Crystal & Space group & Case & Method & G [GPa] & Elastic modulus [GPa] \\
\hline
Sn5Nb3Ba & P6/mmm, no. 191 & without spin polarization & r2SCAN & 46 & 118 \\
potassium hexaboride (KB6) & Pm-3m, no. 221 & - & PBE & 104 & 248 \\
NbTa2N3 & P-62m, no. 189 & - & r2SCAN & 248.5 & 603 \\
Gd2CTe & P63/mmc & - & r2SCAN & 54.8 & 136 \\
Li6MgMoO6F2 & Immm & - & r2SCAN & 69 & 169 \\
Cd2Pt3La6As7 & R3m, no. 160 & - & r2SCAN & 40 & 103 \\
SrLiSb & Pnma, no. 62 & - & r2SCAN & 28 & 66 \\
lanthanum metaborate (LaB3O6) & R3, no. 146 & - & PBE & 94 & 234 \\